Simulation summary

## bare AlN (112̄0) surface, reaction InCH3(g) → InCH3* (adsorption of a growth species), 1.07 nm² supercell
r2SCAN+rVV10 results
remark: charges from the smooth valence density
Bader charge of the adsorbed In atom: 0.54 e
Bader charge of the adsorbed C atom: -0.80 e